## m-HfO₂, tungsten–lutetium defect pair (W_{Hf}–Lu_{Hf}), charge 0, spin 1/2, about C1 symmetry, nucleus: O with 1 W at 1.93 Å and 2 Hf at 2.15 to 2.17 Å, 1.93 Å from the atom with the most spin
DD-PBE0 on HSE06 geometries results
¹⁷O A_iso: 3.49 MHz
A_dip(¹⁷O) (A∥ = A_iso + 2A_dip): -5.58 MHz
Voronoi atomic spin population ρ: 0.029 electrons

## monoclinic ZrO2 (space group P21/c), La on Zr's site next to Nb on Zr's site, charge -1, spin 1/2, about C1 symmetry, nucleus: O with 1 Nb at 2.04 Å and 2 Zr at 2.10 to 2.14 Å, 2.04 Å from the atom with the most spin
hybrid DFT (HSE06) results
¹⁷O A_iso: 3.26 MHz
A_dip(¹⁷O) (A∥ = A_iso + 2A_dip): -3.69 MHz
quadrupolar coupling constant χ of oxygen-17: -1.70 MHz
EFG asymmetry parameter η: 0.84
Voronoi atomic spin population ρ: 0.031 electrons
PAW-sphere p spin population of the atom: 0.004 electrons

## corundum (Al₂O₃), lanthanum–germanium defect pair (La_{Al}–Ge_{Al}), charge +2, spin 1/2, about C1 symmetry, nucleus: O with 3 Al at 1.87 to 1.94 Å, 1 O at 2.09 Å and 1 La at 2.21 Å, 2.09 Å from the atom with the most spin
PBEsol on HSE06 geometries results
¹⁷O A_iso: -50.3 MHz
A_dip(¹⁷O) (A∥ = A_iso + 2A_dip): -51.6 MHz
quadrupolar coupling constant χ of oxygen-17: -3.90 MHz
Voronoi atomic spin population ρ: 0.310 electrons